{"compound": "BiIn2S4 (bismuth indium sulfide)", "space_group": "Imma, orthorhombic", "method": "r2SCAN+rVV10", "optical absorption per unit volume of a small spherical particle in water between 400 and 700 nm [μm²/μm³]": 4.9, "optical absorption per unit volume of a small spherical particle in water between 700 and 1350 nm [μm²/μm³]": 10}
{"compound": "Hf2ZnAl5 intermetallic", "space_group": "Pbam, orthorhombic", "method": "r²SCAN", "optical absorption per unit volume of a small spherical particle in water between 400 and 700 nm [μm²/μm³]": 13, "optical absorption per unit volume of a small spherical particle in water between 700 and 1350 nm [μm²/μm³]": 7.2}